Compound & Case & Method & Remark & Result \\
\hline
Ga in place of Si at the interface of Sc3Si5(11-20) on Si(001) & 1.12×10¹⁴ per cm² & DFT (r2SCAN) & the reference site may not be converged; a lone dopant may differ; an idealized interface; this method failed its lab check & segregation energy relative to bulk silicon -1.06 eV; energy to transfer the dopant from the Sc₃Si₅ interior to the interface -0.11 eV; partition energy in Sc₃Si₅ relative to Si -0.95 eV \\
type-A NiSi₂(111)/Si(111) interface with Se substituted for Si & 1.95 x 10^14 cm^-2 & hybrid DFT (HSE06) & a lone dopant may differ; an idealized interface; the same calculation in r2SCAN failed its lab check & segregation energy relative to bulk silicon -1.18 eV; energy to transfer the dopant from the NiSi₂ interior to the interface -1.23 eV; partition energy in NiSi₂ relative to Si 0.04 eV; electron Schottky barrier height shift, doped minus undoped -0.38 eV \\
N_(Ge,Si) at the PtSi(110)/Si₀.₅Ge₀.₅(111) interface & 1.25 x 10^14 cm^-2 & hybrid DFT (HSE06) & another sort of site lies lower; the reference site may not be converged; an idealized interface; the same calculation in r2SCAN failed its lab check & energy to transfer the dopant from the Si₀.₅Ge₀.₅ interior to the interface -2.49 eV; energy to transfer the dopant from the PtSi interior to the interface -3.88 eV; partition energy E_part (in PtSi − in Si₀.₅Ge₀.₅) 1.39 eV \\
Pt in place of Ti at the interface of TiSi(101) on Si(001) & 1.69×10¹⁴ per cm² & hybrid DFT (HSE06) & another sort of site lies lower; a lone dopant may differ; an idealized interface; the same calculation in r2SCAN failed its lab check & energy to transfer the dopant from the TiSi interior to the interface -0.04 eV; electron Schottky barrier height shift, doped minus undoped 0.00 eV \\
interfacial phosphorus impurity on silicon lattice sites, PtSi(110) on Si(111) & 1.3 x 10^14 cm^-2 & hybrid DFT (HSE06) & an idealized interface; the same calculation in r2SCAN failed its lab check & segregation energy relative to bulk silicon -0.61 eV; energy to transfer the dopant from the PtSi interior to the interface -1.23 eV; partition energy in PtSi relative to Si 0.62 eV; electron Schottky barrier height shift, doped minus undoped -0.45 eV \\
As in place of Si at the interface of Y3Si5(0001) on Si(111) & 1.3×10¹⁴ per cm² & hybrid DFT (HSE06) & a lone dopant may differ; an idealized interface; the same calculation in r2SCAN failed its lab check & segregation energy relative to bulk silicon -0.87 eV; energy to transfer the dopant from the Y₃Si₅ interior to the interface 0.56 eV; partition energy in Y₃Si₅ relative to Si -1.43 eV; electron Schottky barrier height shift, doped minus undoped -0.01 eV \\
interfacial selenium impurity on silicon lattice sites, Er₃Si₅(112̄1) on Si(001) & 1.69 x 10^14 cm^-2 & hybrid DFT (HSE06) & another sort of site lies lower; a lone dopant may differ; an idealized interface; the same calculation in r2SCAN failed its lab check & segregation energy relative to bulk silicon -2.76 eV; energy to transfer the dopant from the Er₃Si₅ interior to the interface -0.16 eV; partition energy in Er₃Si₅ relative to Si -2.59 eV \\
interfacial gallium impurity on silicon lattice sites, NiSi(212) on Si(001) & 0.56 x 10^14 cm^-2 & DFT (r2SCAN) & the contact is strongly strained; an idealized interface; this method failed its lab check & segregation energy relative to bulk silicon -0.87 eV; energy to transfer the dopant from the NiSi interior to the interface -0.24 eV \\
Cu as an interstitial at the interface of GaP on Si(001) & 1.69×10¹⁴ per cm² & DFT (r2SCAN) & - & segregation energy relative to bulk silicon 0.00 eV; energy to transfer the dopant from the GaP interior to the interface -0.74 eV; partition energy in GaP relative to Si 0.74 eV \\
P impurity on the N site at the Pt(001)/GaN(0001) interface & 0.71 x 10^14 cm^-2 & DFT (r2SCAN) & an idealized interface; this method failed its lab check on Si and Ge & energy to transfer the dopant from the GaN interior to the interface -2.27 eV \\
NiSi₂(111)/Si(111) interface (type B) with interstitial Cl & 1.95 x 10^14 cm^-2 & hybrid DFT (HSE06) & another sort of site lies lower; an idealized interface; the same calculation in r2SCAN failed its lab check & segregation energy relative to bulk silicon -0.95 eV; energy to transfer the dopant from the NiSi₂ interior to the interface -3.49 eV; partition energy in NiSi₂ relative to Si 2.54 eV; electron Schottky barrier height shift, doped minus undoped -0.62 eV \\
Ge/Si(111) heterojunction with Bi on an interfacial Ge or Si site & 1.95 x 10^14 cm^-2 & hybrid DFT (HSE06) & - & segregation energy relative to bulk silicon 0.00 eV; segregation energy relative to bulk germanium -0.19 eV; partition energy ΔE_part (in Ge relative to in Si) 0.19 eV \\
TiN(001)/Si(001) interface with Sn substituted for Si & 0.67 x 10^14 cm^-2 & DFT (r2SCAN) & an idealized interface; this method failed its lab check & segregation energy relative to bulk silicon -0.44 eV; electron Schottky barrier height shift, doped minus undoped -0.01 eV \\
Sn in place of Ge or Si at the interface of Ge on Si(001) & 1.69×10¹⁴ per cm² & DFT (r2SCAN) & - & segregation energy relative to bulk silicon -0.06 eV; segregation energy relative to bulk germanium -0.01 eV; partition energy ΔE_part (in Ge relative to in Si) -0.05 eV; impurity-induced band-offset change (Ge minus Si) -0.01 eV \\
interfacial aluminum impurity on silicon lattice sites, NiSi(212) on Si(001) & 0.56 x 10^14 cm^-2 & DFT (r2SCAN) & a nearly equal site gives another shift; the contact is strongly strained; an idealized interface; this method failed its lab check & segregation energy relative to bulk silicon -1.52 eV; energy to transfer the dopant from the NiSi interior to the interface -0.27 eV \\
Pd in place of Co at the interface of CoSi2(111) on Si(111), type B & 1.95×10¹⁴ per cm² & hybrid DFT (HSE06) & the contact is strongly strained; an idealized interface; the same calculation in r2SCAN failed its lab check & energy to transfer the dopant from the CoSi₂ interior to the interface 0.62 eV \\